First-principles data

r2SCAN predicts that BaPb2 in P6/mmm, #191 has a density of 7.723 g/cm³, a mean distance to the nearest neighbour of 3.343 Å, a lattice constant a of 5.295 Å, a lattice constant c of 4.885 Å and a mean distance from the Pb site to its 3 nearest neighbours of 3.057 Å.

HSE06 gives Pb2TiO4 in I4/mmm (at 6 GPa) a volume of 13.4 Å³ per atom.

optB86b-vdW+SOC predicts that AgAuLu in I4mm, #107 has a density of states within about 0.2 eV of the Fermi level of 0.338 states/eV per atom.

r2SCAN predicts that Ag2SnS2Te in Imm2 (remark: doubtful) has a hole mass (harmonic mean over directions) of 0.191 m_e.